{"formula": "amorphous multicomponent oxide with In, Ga and Zn cations in a mole ratio of 1:4:1", "case": "Zn atom (bonded to 4 O; to 5 O without the defect; 3.82 Å from the defect) at an O vacancy holding one H (charge -1; as H on metal; the missing O was bonded to 3 Ga; nearest metals Ga at 1.8 Å, Ga at 2.2 Å, Ga at 2.4 Å, Ga at 2.8 Å and Zn at 3.2 Å)", "xc": "LAK on r²SCAN geometries", "remark": "such values missed their lab check; a learned potential made the glass; it may ionize in a larger cell; metals trap two of the electrons, and in HSE06 such forms are almost never as stable as charge +1", "⁶⁷Zn C_Q [MHz]": -9.5}
{"formula": "amorphous InGaZnO4 (cooled at 3 K/ps)", "case": "Zn atom (bonded to 4 O; 1.80 Å from the defect) at an O vacancy (charge +2; the missing O was bonded to 1 In, 1 Ga and 2 Zn; nearest metals Zn at 1.8 Å, Zn at 1.8 Å, Ga at 2.7 Å, In at 3.0 Å and Zn at 3.0 Å)", "xc": "HSE06 on r²SCAN geometries", "remark": "such values missed their lab check; a learned potential made the glass; includes a lasting rearrangement of the glass", "⁶⁷Zn C_Q [MHz]": 15.9}
{"formula": "amorphous In-Ga-Zn oxide (In:Ga:Zn = 3:1:2)", "case": "Zn atom (bonded to 4 O at 1.89 to 2.11 Å), defect-free, quenched sample 4", "xc": "LAK on r²SCAN geometries", "remark": "such values missed their lab check; a learned potential made the glass", "⁶⁷Zn C_Q [MHz]": 29.8}
{"formula": "amorphous In-Zn-O with In:Zn = 2:1", "case": "Zn atom (bonded to 3 O; to 4 O without the defect; 2.39 Å from the defect) at an O vacancy holding one H (charge -1; as H on metal; the missing O was bonded to 3 In; nearest metals In at 1.5 Å, In at 2.1 Å, In at 2.4 Å, Zn at 2.4 Å and In at 3.6 Å)", "xc": "LAK on r²SCAN geometries", "remark": "such values missed their lab check; a learned potential made the glass; it may ionize in a larger cell; metals trap two of the electrons, and in HSE06 such forms are almost never as stable as charge +1; includes a lasting rearrangement of the glass", "⁶⁷Zn C_Q [MHz]": 46.5}
{"formula": "amorphous multicomponent oxide with In, Ga and Zn cations in a mole ratio of 1:3:6", "case": "Zn atom (neighbours O at 1.97, 2.04 and 2.12 Å; H at 1.58 Å; nearest metal Zn at 2.78 Å; 1.58 Å from the defect) at an O vacancy holding two H (charge 0; as two H on metals; the missing O was bonded to 1 Ga and 3 Zn; nearest metals Ga at 1.9 Å, Zn at 2.0 Å, Zn at 2.0 Å, Zn at 2.3 Å and Ga at 3.4 Å)", "xc": "HSE06 on r²SCAN geometries", "remark": "such values missed their lab check; a learned potential made the glass; the sign means little, as η is near 1", "⁶⁷Zn C_Q [MHz]": 34.9, "quadrupolar asymmetry parameter η_Q": 0.91}
{"formula": "amorphous In-Zn-O with In:Zn = 5:1", "case": "Zn atom (bonded to 5 O; 3.50 Å from the defect) at an O vacancy holding one H (charge +1; as H on metal; the missing O was bonded to 3 In; nearest metals In at 2.1 Å, In at 2.3 Å, In at 2.5 Å, In at 3.1 Å and In at 3.2 Å)", "xc": "LAK on r²SCAN geometries", "remark": "such values missed their lab check; a learned potential made the glass", "⁶⁷Zn C_Q [MHz]": 32.8}
{"formula": "amorphous multicomponent oxide with In, Ga and Zn cations in a mole ratio of 5:1:6", "case": "Zn atom (neighbours O at 1.88, 1.94 and 2.11 Å; H at 1.62 Å; nearest metal Zn at 2.72 Å; 1.62 Å from the defect) at interstitial H (charge -1; as H on metal; nearest metals Zn at 1.6 Å, In at 2.0 Å, Zn at 3.0 Å, Ga at 3.1 Å and Zn at 3.2 Å)", "xc": "HSE06 on r²SCAN geometries", "remark": "such values missed their lab check; a learned potential made the glass; usually not the lowest form at this charge", "⁶⁷Zn C_Q [MHz]": 30.1, "quadrupolar asymmetry parameter η_Q": 0.54}
{"formula": "amorphous In-Zn-O with In:Zn = 1:2", "case": "Zn atom (bonded to 4 O at 1.89 to 2.01 Å), melt-quench model no. 2, without defects", "xc": "r²SCAN with semicore states", "remark": "such values missed their lab check; a learned potential made the glass", "⁶⁷Zn C_Q [MHz]": 21.3}
{"formula": "amorphous multicomponent oxide with In, Ga and Zn cations in a mole ratio of 1:1:2", "case": "Zn atom (bonded to 5 O at 1.92 to 2.33 Å), melt-quench model no. 3, without defects", "xc": "r²SCAN with semicore states", "remark": "such values missed their lab check; a learned potential made the glass", "⁶⁷Zn C_Q [MHz]": -37.3}
{"formula": "amorphous multicomponent oxide with In, Ga and Zn cations in a mole ratio of 2:1:3", "case": "Zn atom (bonded to 4 O; 3.57 Å from the defect) at an O vacancy (charge 0; the missing O was bonded to 1 In, 1 Ga and 2 Zn; nearest metals Ga at 1.7 Å, In at 1.9 Å, Zn at 2.0 Å, Zn at 2.6 Å and Ga at 2.8 Å)", "xc": "r2SCAN", "remark": "such values missed their lab check; a learned potential made the glass; it may ionize in a larger cell", "⁶⁷Zn C_Q [MHz]": 26.3, "quadrupolar asymmetry parameter η_Q": 0.44}
{"formula": "amorphous Ga-Zn-O with Ga:Zn = 1:5", "case": "Zn atom (bonded to 3 O; 3.66 Å from the defect) at an O vacancy holding one H (charge +1; as H on metal; the missing O was bonded to 4 Zn; nearest metals Zn at 1.8 Å, Zn at 1.9 Å, Zn at 1.9 Å, Zn at 2.7 Å and Ga at 3.8 Å)", "xc": "LAK on r²SCAN geometries", "remark": "such values missed their lab check; a learned potential made the glass", "⁶⁷Zn C_Q [MHz]": 59.9}
{"formula": "amorphous In-Zn oxide (In:Zn = 1:3)", "case": "Zn atom (bonded to 5 O at 2.03 to 2.24 Å), defect-free, quenched sample 3", "xc": "HSE06 on r²SCAN geometries", "remark": "such values missed their lab check; a learned potential made the glass", "⁶⁷Zn C_Q [MHz]": 18.1}
{"formula": "amorphous multicomponent oxide with In, Ga and Zn cations in a mole ratio of 1:2:1", "case": "Zn atom (bonded to 4 O at 1.90 to 2.02 Å), melt-quench model no. 4, without defects", "xc": "r2SCAN", "remark": "such values missed their lab check; a learned potential made the glass", "⁶⁷Zn C_Q [MHz]": 19.3, "quadrupolar asymmetry parameter η_Q": 0.82}
{"formula": "amorphous multicomponent oxide with In, Ga and Zn cations in a mole ratio of 4:2:3", "case": "Zn atom (bonded to 4 O; 2.97 Å from the defect) at interstitial H (charge -1; as a hydroxyl; nearest metals Zn at 2.4 Å, Ga at 2.5 Å, Zn at 3.0 Å, In at 3.2 Å and Ga at 3.3 Å)", "xc": "LAK on r²SCAN geometries", "remark": "such values missed their lab check; a learned potential made the glass; it may ionize in a larger cell; metals trap two of the electrons, and in HSE06 such forms are almost never as stable as charge +1; includes a lasting rearrangement of the glass", "⁶⁷Zn C_Q [MHz]": 31.6}
{"formula": "amorphous In-Ga-Zn oxide (In:Ga:Zn = 2:1:1)", "case": "Zn atom (bonded to 4 O at 1.95 to 2.09 Å), defect-free, quenched sample 2", "xc": "r²SCAN with semicore states", "remark": "such values missed their lab check; a learned potential made the glass", "⁶⁷Zn C_Q [MHz]": 55.6}
{"formula": "amorphous multicomponent oxide with In, Ga and Zn cations in a mole ratio of 2:3:1", "case": "Zn atom (bonded to 4 O; 3.99 Å from the defect) at interstitial H (charge +1; as a hydroxyl; nearest metals In at 2.7 Å, In at 2.8 Å, In at 2.9 Å, In at 2.9 Å and In at 3.0 Å)", "xc": "r2SCAN", "remark": "such values missed their lab check; a learned potential made the glass", "⁶⁷Zn C_Q [MHz]": 29.1, "quadrupolar asymmetry parameter η_Q": 0.60}
{"formula": "amorphous multicomponent oxide with In, Ga and Zn cations in a mole ratio of 5:1:3", "case": "Zn atom (bonded to 3 O; to 4 O without the defect; 3.40 Å from the defect) at interstitial H (charge -1; as a hydroxyl; nearest metals In at 2.5 Å, In at 2.6 Å, In at 2.6 Å, In at 2.7 Å and Zn at 3.4 Å)", "xc": "LAK on r²SCAN geometries", "remark": "such values missed their lab check; a learned potential made the glass; it may ionize in a larger cell; metals trap two of the electrons, and in HSE06 such forms are almost never as stable as charge +1; includes a lasting rearrangement of the glass", "⁶⁷Zn C_Q [MHz]": -15.7}
{"formula": "amorphous Ga-Zn-O with Ga:Zn = 2:1", "case": "Zn atom (with a share of the trapped electrons; neighbours O at 1.83 and 2.14 Å; nearest metal Ga at 2.35 Å; 1.29 Å from the defect) at an O vacancy (charge 0; the missing O was bonded to 1 Ga and 2 Zn; nearest metals Zn at 1.3 Å, Ga at 1.8 Å, Zn at 2.8 Å, Ga at 3.0 Å and Zn at 3.1 Å)", "xc": "LAK on r²SCAN geometries", "remark": "such values missed their lab check; a learned potential made the glass; includes a lasting rearrangement of the glass", "⁶⁷Zn C_Q [MHz]": -51.1, "quadrupolar asymmetry parameter η_Q": 0.84}
{"formula": "amorphous Ga-Zn oxide (Ga:Zn = 1:2)", "case": "Zn atom (bonded to 4 O at 1.88 to 2.17 Å), defect-free, quenched sample 2", "xc": "r2SCAN", "remark": "such values missed their lab check; a learned potential made the glass", "⁶⁷Zn C_Q [MHz]": 26.7, "quadrupolar asymmetry parameter η_Q": 0.69}
{"formula": "amorphous multicomponent oxide with In, Ga and Zn cations in a mole ratio of 4:1:1", "case": "Zn atom (bonded to 5 O; to 6 O without the defect; 2.55 Å from the defect) at an O vacancy holding one H (charge -1; as H on metal; the missing O was bonded to 4 In; nearest metals Ga at 1.7 Å, In at 1.7 Å, In at 1.8 Å, In at 3.2 Å and Zn at 3.6 Å)", "xc": "HSE06 on r²SCAN geometries", "remark": "such values missed their lab check; a learned potential made the glass; it may ionize in a larger cell; metals trap two of the electrons, and in HSE06 such forms are almost never as stable as charge +1", "⁶⁷Zn C_Q [MHz]": 17.9}
{"formula": "amorphous Ga-Zn-O with Ga:Zn = 1:1", "case": "Zn atom (bonded to 4 O; 2.97 Å from the defect) at interstitial H (charge -1; as a hydroxyl; nearest metals Ga at 2.3 Å, Zn at 2.5 Å, Zn at 2.8 Å, Zn at 2.9 Å and Zn at 3.0 Å)", "xc": "r2SCAN", "remark": "such values missed their lab check; a learned potential made the glass; metals trap two of the electrons, and in HSE06 such forms are almost never as stable as charge +1; includes a lasting rearrangement of the glass", "⁶⁷Zn C_Q [MHz]": 18.0, "quadrupolar asymmetry parameter η_Q": 0.68}
{"formula": "amorphous In-Zn oxide (In:Zn = 1:1)", "case": "Zn atom (bonded to 4 O at 1.92 to 2.03 Å) (the higher in coupling of 2 such), defect-free, quenched sample 3", "xc": "LAK on r²SCAN geometries", "remark": "such values missed their lab check; a learned potential made the glass", "⁶⁷Zn C_Q [MHz]": 20.6}
{"formula": "amorphous multicomponent oxide with In, Ga and Zn cations in a mole ratio of 1:1:4", "case": "Zn atom (bonded to 4 O; 2.61 Å from the defect) at an O vacancy (charge +2; the missing O was bonded to 2 Ga and 1 Zn; nearest metals Zn at 2.6 Å, Ga at 3.0 Å, Zn at 3.1 Å, Ga at 3.1 Å and In at 3.1 Å)", "xc": "HSE06 on r²SCAN geometries", "remark": "such values missed their lab check; a learned potential made the glass; includes a lasting rearrangement of the glass", "⁶⁷Zn C_Q [MHz]": 23.1}
{"formula": "amorphous multicomponent oxide with In, Ga and Zn cations in a mole ratio of 1:3:2", "case": "Zn atom (bonded to 4 O; 3.47 Å from the defect) at interstitial H (charge -1; as H on metal; nearest metals Ga at 1.6 Å, Ga at 2.5 Å, Zn at 2.8 Å, Zn at 2.9 Å and Zn at 3.4 Å)", "xc": "HSE06 on r²SCAN geometries", "remark": "such values missed their lab check; a learned potential made the glass; usually not the lowest form at this charge; includes a lasting rearrangement of the glass", "⁶⁷Zn C_Q [MHz]": -19.7}
{"formula": "amorphous In-Zn oxide (In:Zn = 1:5)", "case": "Zn atom (bonded to 4 O; 3.76 Å from the defect) at interstitial H (charge -1; as H on metal; nearest metals Zn at 1.6 Å, Zn at 1.7 Å, Zn at 2.7 Å, Zn at 2.8 Å and In at 2.8 Å)", "xc": "r2SCAN", "remark": "such values missed their lab check; a learned potential made the glass; usually not the lowest form at this charge", "⁶⁷Zn C_Q [MHz]": -28.5, "quadrupolar asymmetry parameter η_Q": 0.85}
{"formula": "amorphous multicomponent oxide with In, Ga and Zn cations in a mole ratio of 2:1:2", "case": "Zn atom (bonded to 4 O at 1.93 to 2.06 Å), melt-quench model no. 4, without defects", "xc": "LAK on r²SCAN geometries", "remark": "such values missed their lab check; a learned potential made the glass", "⁶⁷Zn C_Q [MHz]": 23.1}